Computed values

When the gallium aluminum phosphide Ga₂Al₅P₇ (R3m, #160) is calculated with HSE06, the computed electronic band gap is 2.12 eV. When intermetallic AgCuAl₂ (I4/mmm, #139) is calculated with HSE06, the computed electronic band gap is 0.00 eV. We ran PBEsol on infinite-layer CuSrO₂ (+0.75% uniaxial strain along [100]) and found that its computed electronic band gap is 0.00 eV. In the lab, unstrained CuSrO2 (phase not stated) shows an optical gap of 1.8 eV (charge-transfer gap). When Au₈SF₆ (R-3, #148) is calculated with r2SCAN+D4, the computed electronic band gap is 0.15 eV. We ran LDA on intermetallic Fe₃SnAl₂ (P4/mmm, #123) and found that its computed electronic band gap is 0.00 eV. We ran r2SCAN on MoZrSnSe6 (R3) (remark: doubtful: the gap is so narrow that the bands may be crossed or inverted) and found that its computed electronic band gap is 0.09 eV. When the calcium lead molybdenum oxide CaPb₂MoO₆ (C2/m, #12) is calculated with HSE06, the computed electronic band gap is 2.28 eV. We ran vdW-DF3-opt2 on the mercury sulfide HgS (P4₂/mnm, #136) and found that its computed electronic band gap is 0.00 eV. When HgS (red HgS, P3121) is measured, the band gap is 2.1 eV. We ran LDA on the gallium aluminum antimonide GaAl₅Sb₆ (C222, #21) and found that its computed electronic band gap is 0.82 eV. We ran HSE06+D3 on GaCl₂Br (C2/m, #12) (at 1.5 GPa) and found that its computed electronic band gap is 5.09 eV. When MgBe2ZnSe4 (P-42m) is calculated with EV93, the computed electronic band gap is 3.07 eV. When ZnGeO3 (Amm2) is calculated with DD-r2SCANH, the computed electronic band gap is 5.22 eV. We ran HSE06 on intermetallic BaAuSn (P6₃/mmc, #194) (-0.75% biaxial strain in the (11-20) plane) and found that its computed electronic band gap is 0.00 eV. We ran HSE06 on KO₂Cl (Cmcm, #63) and found that its computed electronic band gap is 4.00 eV. When Ga2SbSe4 (I4/m) (on the lattice of Ga2SbS4) is calculated with HSE06, the computed electronic band gap is 0.00 eV. We ran HSEsol on intermetallic LaPdZn₂Al (Imm2, #44) and found that its computed electronic band gap is 0.00 eV.